Q: What does r2SCAN give for a free-standing wire, 0.94 nm across and running along [100], of tetragonal zirconium trialuminide [I4/mmm] (D023 structure, 16 atoms per repeat, as Al12Zr4) (remark: not checked against measurements; magnetic here, unlike the bulk, perhaps spuriously)?
A: The excess energy with respect to bulk at 0 K is 0.916 eV per atom and the (E − E_bulk)/A at 0 K (A the nominal surface area) is 2.00 J/m².

Task: estimate the PBEsol ΔSCF on r2SCAN geometries result for substitutional Ti on the Hf site neighboring substitutional Mg on the Hf site in baddeleyite-type hafnium oxide (charge -2, atom: Mg with 7 O at 2.07 to 2.49 Å, part of the defect) (remark: such values missed their lab check, which had only other elements; the frozen core may make Mg's shifts 10 to 20% too large).
Answer: ΔEB(Mg 2p) relative to Mg_Hf (q = -2) 0.16 eV

Task: estimate the optB86b-vdW result for an anti-aligned MgCl2-on-PtSe2 bilayer under in-plane interlayer translation from the AbC AcB to the AbC BaC registry (sites lettered from the bottom, anions in capitals, strained to a common lattice) (remark: not checked against measurements).
Answer: lattice const. 3.680 Å, change in the electrostatic potential step (top vacuum minus bottom vacuum) -34.0 mV and switchable 2D polarisation (half the magnitude of the change in vertical dipole per unit area) 0.150 pC/m

Q: What does r2SCAN with half a core hole give for an O atom (of a hydroxyl; neighbours In at 2.13 Å (which has 4 O), In at 2.39 Å (6 O), In at 2.57 Å (6 O); H at 0.968 Å; 0.97 Å from the defect) at interstitial H (charge +1; as a hydroxyl; nearest metals In at 2.6 Å, In at 2.8 Å, In at 2.8 Å, In at 3.0 Å and Ga at 3.1 Å) in amorphous InGaZnO_x (In/Ga/Zn molar ratio 2/1/1) (1 eV broadening, energy scale calibrated to ZnO's measured peak) (remark: not checked against measurements; a learned potential made the glass)?
A: The X-ray absorption cross-section σ at O K-edge peak 1 of 3 is 1.09 Mb, the maximum cross-section σ_max of O K-edge absorption peak 2 of 3 is 1.14 Mb and the maximum cross-section of the 3rd of 3 peaks in the O K-edge absorption spectrum is 0.67 Mb.